Simulation summary

Compound & Case & Theory & Remark & Result \\
\hline
V_N–H pair near the SiO2/GaN heterointerface on the polar faces & at a depth of 1.3 Å in GaN, measured from interface 1 between its Ga face (0001) and SiO2 & hybrid DFT (HSE06) & one site in one model; a metastable level; includes a wider rearrangement of the stack; its depth differs with its charge; this method missed its lab check & transition level above valence band of GaN (+2/+1) 2.70 eV; transition level above valence band of GaN (+1/0) 1.34 eV \\
a Ga vacancy with added 3 H near the interface of Al2O3 on GaN(0001) & 0.8 Å into the GaN from interface 1, the Ga face, (0001), of GaN against Al2O3 & HISS & one site in one model; a metastable level in HSE06; the same calculation in HSE06 missed its lab check & transition level above valence band of GaN (+1/0) 0.76 eV \\